Simulation summary

Within r2SCAN, delafossite CuInO2 (space group R-3m) (+2.25% biaxial strain in the (0001) plane, other dimensions held) is found to have a strain energy of 11.14 meV/atom and an avg. in-plane stress (+ = tension) of 5.528 GPa.
rhombohedral barium metatitanate ((0001) plane strained biaxially by +2.4%, remaining dimensions unchanged) was studied in vdW-DF-cx, where its orientationally averaged effective hole mass (harmonic average) equals 1.364 mₑ, its strain energy equals 15.26 meV/atom and its avg. in-plane stress (+ = tension) equals 7.371 GPa.
Within LDA (VWN), 3C-SiC (space group F-43m) (+2% uniaxial strain along [110]) is found to have an average electron effective mass of 0.30 mₑ. In the lab, unstrained SiC (cubic, F-43m) shows an electron mass of 0.345 m_e (average mass at X valley).
SrCaPI (space group Pmm2) was studied in r²SCAN+D3(BJ)-ATM (remark: doubtful: it includes the strain energy of another functional's geometry), where its E_form equals -1.38 eV/atom.
CaMg4Zr (space group P-6m2) was studied in MACE-MPA-0 (machine-learned potential), where its modulus of rigidity (Hill average) equals 18.78 GPa, its Young's modulus (Voigt–Reuss–Hill average) equals 48.77 GPa, its C11 equals 80.72 GPa, its C12 equals 26.77 GPa, its C13 equals 24.27 GPa and its C33 equals 56.44 GPa.
Within MACE-MPA-0 (machine-learned potential), TaNbAl6 (space group Cmmm) is found to have a cell volume per atom of 15.3 Å³ per atom.
Within PBE+D3(BJ), Zn2Ga2Te5 (space group P-3m1) is found to have an E_form of -0.18 eV/atom.
stannous telluride (SnTe) (space group Pnma) was studied in LDA (remark: doubtful: it includes the strain energy of another functional's geometry), where its E_form equals -0.23 eV/atom. In experiments on SnTe (cubic, Fm-3m), the formation enthalpy is -61.1 kJ/mol.